First-principles data

When the magnesium–fluorine complex (Mg_{Hf}–F_{O}) in ordered Hf0.5Zr0.5O2 (Pc) (polar orthorhombic phase, Hf and Zr in alternate (001) planes, charge 0, spin 1/2, on the O site with 1 Hf and 2 Zr at a mean 2.11 Å, about C1 symmetry, nucleus: O with 2 Zr at 2.05 to 2.15 Å and 1 Hf at 2.13 Å, 2.78 Å from the atom with the most spin) is calculated with HSE06 (remark: this charge is never the stable one), the net p spin on the atom (in its PAW sphere) is 0.019 electrons.

We ran G0W0@ωB97X-D3(BJ)//ωB97X-D3(BJ) on gaseous Ir(CO)(PMe3) (name: carbonyl(trimethylphosphine)iridium) (remark: not checked against measurements) and found that its binding energy of occupied level 7 (counted from the highest, with levels of like energy grouped) is 10.4 eV, its binding energy of occupied level 8 (counted from the highest, with levels of like energy grouped) is 12.5 eV, its binding energy of occupied level 9 (counted from the highest, with levels of like energy grouped) is 14.3 eV, its binding energy of occupied level 10 (counted from the highest, with levels of like energy grouped) is 14.7 eV, its binding energy of occupied level 11 (counted from the highest, with levels of like energy grouped) is 14.8 eV and its binding energy of occupied level 12 (counted from the highest, with levels of like energy grouped) is 15.1 eV.

We ran r2SCAN on an O atom (of a hydroxyl; neighbours In at 2.18 Å (which has 5 O), In at 2.26 Å (6 O), In at 2.26 Å (6 O); H at 1.032 Å; 1.03 Å from the defect) at interstitial H (charge +1; as a hydroxyl; nearest metals In at 2.4 Å, Zn at 2.5 Å, In at 2.6 Å, In at 2.7 Å and In at 3.0 Å) in a-InGaZnO (In:Ga:Zn = 5:1:6) (remark: such values missed their lab check; a learned potential made the glass) and found that its quadrupole coupling C_Q of ¹⁷O is 4.40 MHz and its field-gradient asymmetry η is 0.46.

We ran HSE06 ΔSCF on a Hf atom (bonded to 5 O at 1.96 to 2.17 Å and 1 Si at 3.08 Å; 1.9 Å from the defect's centre; 2.1 Å into the amorphous HfO2 from the interface) at an O vacancy (charge 0; 1.0 Å into the amorphous HfO2 from the interface) in a stack of HfO2 layer on the (001) surface of silicon (remark: atoms' shifts narrowly missed their lab check; one small model of the interface; the frozen core made Hf's shifts 21% too large in test molecules) and found that its core-level Hf 4f binding-energy shift (relative to the mean line inside the amorphous HfO2 without the defect) is -0.04 eV.

We ran DD-PBE0 on HSE06 geometries on the zinc–sulfur complex (Zn_{Al}–S_{N}) in wurtzite aluminium nitride (Q = +1, S = 1/2, point group ~Cs) and found that its net spin on all the Al atoms is 0.00 electrons, its net spin on all the N atoms is 0.90 electrons, its net spin on all the S atoms is 0.04 electrons and its net spin on all the Zn atoms is 0.05 electrons.

When HNMe2 adsorbed on bare 4H-SiC(11-20) (0.93 intact molecules per nm²) is calculated with HSE06-D3//r2SCAN+rVV10 (remark: the same calculation in r2SCAN+rVV10 missed its lab check), the adsorption energy (negative if bound) is -2.45 eV.

We ran LAK on r2SCAN geometries on an O atom (bonded to 1 Ga and 2 Zn; 2.96 Å from the defect) at an O vacancy holding one H (charge -1; as H on metal; the missing O was bonded to 1 Ga and 3 Zn; nearest metals Zn at 1.8 Å, Zn at 1.9 Å, Zn at 1.9 Å, Ga at 2.3 Å and Zn at 3.2 Å) in amorphous Ga-Zn-O with Ga:Zn = 1:2 (remark: such values missed their lab check; a learned potential made the glass; metals trap two of the electrons, and in HSE06 such forms are almost never as stable as charge +1) and found that its quadrupole coupling C_Q of ¹⁷O is 4.58 MHz.

When a free-standing wire, 0.97 nm across and running along [2-1-10], of VSi2 (vanadium disilicide) (P6222) (wire stoichiometry V9Si18, 27 atoms in the 1D unit cell) is calculated with RPBE on rescaled r2SCAN geometries (remark: not checked against measurements; partly reconstructed from the ideal cut), the excess energy over the bulk crystal (0 K) is 0.629 eV/atom and the excess energy per nominal surface area (0 K) is 1.92 J/m².

We ran RPBE//r2SCAN+rVV10 on the reaction H2 → H* + H* (dissociative adsorption) on clean α-quartz SiO2(0001) terminated with Si–O–Si bridges (calculated in a cell of 1.44 square nanometers) (remark: not checked against measurements; another bond may react more easily; may be largely strain) and found that its reaction energy (from the separated reactants to the product) is 2.61 eV.

When the magnesium–magnesium complex (Mg_{Al}–Mg_{Al}) in alpha-aluminum(III) oxide (charge -1, spin 1/2, about C1 symmetry, nucleus: O with 4 Al at 1.87 to 2.02 Å, 2.51 Å from the atom with the most spin) is calculated with HSE06, the isotropic ¹⁷O hyperfine coupling a is -16.0 MHz, the axial ¹⁷O hyperfine coupling b (A∥ = a + 2b) is -20.7 MHz, the net spin on the atom (in its Voronoi cell) is 0.117 electrons, the net s spin on the atom (in its PAW sphere) is 0.003 electrons and the net p spin on the atom (in its PAW sphere) is 0.105 electrons.

When zinc interstitial at the As-core Lomer edge dislocation in GaAs (gallium monoarsenide) (F-43m) (Burgers vector 1/2⟨110⟩, line along ⟨110⟩, glide plane (001), core structure: 5/7 ring, one defect per 16.0 Å of line) is calculated with r2SCAN (remark: the crystal between the cell's cores is strongly sheared), the distance from Zn to its nearest atom (in the bulk, charge +2) is 2.51 Å and the Löwdin charge of Zn (in the bulk, charge +2) is 1.40 e.

When solid Ta2(C3H9NSi)2(NMe2)6 (C3H9NSi has SMILES C[Si](C)(C)[N-2]) (molecular crystal, space group P-1, Z = 6 in the primitive cell) is calculated with rev-vdW-DF2, the mean Ta-N bond length is 2.041 Å, the mean bridged Ta-Ta distance is 3.166 Å, the shortest intermolecular H-H contact is 2.12 Å, the shortest intermolecular C-H contact is 2.76 Å and the shortest intermolecular C-C contact is 3.33 Å.

When CuI (copper monoiodide) (F-43m) (tensile axis ∥ [100], all other σij = 0) is calculated with r2SCAN (remark: past the first instability in r2SCAN), the volume change (at 60% tensile strain) is 28.8 %, the volume change (at 62.5% tensile strain) is 30.7 %, the volume change (at 65% tensile strain) is 32.8 %, the volume change (at 67.5% tensile strain) is 34.4 % and the volume change (at 70% tensile strain) is 35.8 %.

We ran r2SCAN on interstitial B at the coincidence interface of Si-terminated CoSi2(111) with N-terminated wurtzite AlN(000-1) (area per solute 1.10 nm², supercell with 9:13 surface cells, rotation angle 13.9°, in-plane strains in AlN of 0.7% and 0.7%) (remark: this method missed its lab check; an idealized interface, with no sites tried inside the AlN; it's nearly two separate defects in one place; may depend strongly on the coverage; on the faces it's nearly two separate defects; the conductor would break within itself first; includes a transfer of charge that parted faces wouldn't have) and found that its Rice-Wang change in the work of separation per solute atom (negative if embrittling) (solute on the AlN fracture surface) is -3.72 eV and its change in the work of separation per area (solute on the AlN fracture surface) is -0.54 J/m².

We ran r2SCAN + transition-state theory with a kT/h prefactor on germanium dangling bond with two Ge neighbors and one O neighbor, near the interface between Ge(001) and HfO2 (0.4 Å into the Ge from interface 2, the lower (001) face of Ge against HfO2, total charge 0, reaction: Ge-H → bare Ge + H in a nearby bond) (remark: one path at one site in one model; not checked against measurements) and found that its log10 of the zero-point-corrected forward rate per second (at 125 °C) is -7.5, its log10 of the zero-point-corrected forward rate per second (at 400 °C) is 1.1, its log10 of the zero-point-corrected reverse rate per second (at 125 °C) is 6.9 and its log10 of the zero-point-corrected reverse rate per second (at 400 °C) is 9.6.

We ran r2SCAN+rVV10//rev-vdW-DF2 on chd(ads) → cyclo[CH2CHCHCHCHCH](ads) + H(ads) on O-precovered Mo(110) (10.7 O per nm²) (1.12 nm² cell, chd: 1,3-cyclohexadiene) (remark: the same calculation in rev-vdW-DF2 missed its lab check on clean surfaces' barriers; the layer has a lower arrangement that the search missed; the layer rearranges into a higher form than its reference, and a lower one may exist; any barrier to entering the layer is left out) and found that its energy of the transition state relative to the gas-phase reactant is -2.08 eV.

We ran rev-vdW-DF2 on atomic B on the Ni-terminated δ-Ni2Si(100) surface (cell convention b < a < c, B, 1.9 nm⁻², minimum-energy site) (remark: this method missed its lab check on pure metals; the clean slab may be magnetic) and found that its adsorption energy (B taken from gaseous BH3 minus 3/2 H2, negative if exothermic) is -0.52 eV.

When cyclo[CH2CH2CH2CHCH](ads) on HfN(100), Hf/N-terminated is calculated with detailed balance with unit sticking on rev-vdW-DF2 (remark: this method missed its lab check on binding energies), the log10 of the desorption rate constant in s⁻¹ (200 °C) is 5.8, the log10 of the desorption rate constant in s⁻¹ (300 °C) is 7.8 and the log10 of the desorption rate constant in s⁻¹ (400 °C) is 9.3.

We ran r2SCAN on an O atom (neighbours Zn at 1.89 Å (which has 3 O), Zn at 2.06 Å (4 O), Zn at 2.06 Å (4 O), In at 2.25 Å (5 O); 1.57 Å from the defect) at an O vacancy (charge +2; the missing O was bonded to 1 In and 3 Zn; nearest metals Zn at 2.1 Å, Zn at 2.1 Å, In at 2.5 Å, Zn at 2.8 Å and In at 3.3 Å) in amorphous In-Zn oxide (In:Zn = 1:3) (remark: such values missed their lab check; a learned potential made the glass) and found that its quadrupole coupling C_Q of ¹⁷O is -1.31 MHz and its field-gradient asymmetry η is 0.51.

When gaseous Ir(EtCp)(CO) (name: carbonyl(ethylcyclopentadienyl)iridium) is calculated with binary-encounter-Bethe (BEB) theory on G0W0 levels//ωB97X-D3(BJ) (remark: not checked against measurements; a ground state's spin is unsure), the total electron-impact ionization cross section at 50 eV is 26.9 Å², the total electron-impact ionization cross section at 70 eV is 28.2 Å², the total electron-impact ionization cross section at 100 eV is 27.4 Å², the total electron-impact ionization cross section at 200 eV is 21.8 Å², the total electron-impact ionization cross section at 500 eV is 12.8 Å² and the total electron-impact ionization cross section at 1000 eV is 7.80 Å².

We ran r2SCAN on As on N's site next to interstitial N in wurtzite GaN (P63mc) (net spin 1 μB at charge +2 and 0 μB at charge +1) (remark: it has rearranged away from the named sites; one charge is never the lowest (negative U); the pair isn't bound at some charges; such energies were too low in their lab check) and found that its vertical emission energy if radiative (electron capture at charge +2) is 1.08 eV, its vertical photoionization energy (electron release from charge +1) is 2.24 eV, its vertical emission energy if radiative (hole capture at charge +1) is 0.12 eV and its vertical photoionization energy (hole release from charge +2) is 1.28 eV.

We ran DD-PBE0 on HSE06 geometries on the manganese–gallium complex (Mn_{i}–Ga_{Si}) in elemental silicon-I (charge 0, spin 2, about Cs symmetry, nucleus: Si with 4 Si at 2.33 to 2.42 Å and 1 Mn at 2.49 Å, 2.49 Å from the atom with the most spin, mean of 2 alike) (remark: the isotropic part lacks core polarization) and found that its isotropic ²⁹Si hyperfine coupling a is 6.29 MHz and its axial ²⁹Si hyperfine coupling b (A∥ = a + 2b) is 1.13 MHz.

When the etch step (*Si)GeCl3 + H(g) → *Si• + GeHCl3(g) (H• breaking the last Ge-Si back bond, from the Ge side; once the site has reacted with 2 Cl2) on 2×1-reconstructed Si0.5Ge0.5(100) surface, one Cl per dimer atom (Ge site with initial d(Ge–Cl) = 2.17, 2.17, 2.17 Å and d(Ge–Si) = 2.52 Å, 1.22 nm² supercell) is calculated with RPBE//r2SCAN+rVV10 (remark: not checked against measurements; includes the strain of a crowded layer; one random arrangement of the alloy; other bonds change too), the reaction energy (from the separated reactants to the separated products) is -4.75 eV.

When N_O point defect close to the interface of amorphous Al2O3 on amorphous InGaZnO4 (a-InGaZnO4 side of interface 1, d = 0.2 Å) is calculated with HISS (remark: one site in one model; the glass itself may hold the carrier; includes a wider rearrangement of the stack; an unsure charge correction; its depth differs with its charge; the same calculation in HSE06 missed its lab check), the transition level above valence band of amorphous InGaZnO4 (+7/+5) is 0.67 eV.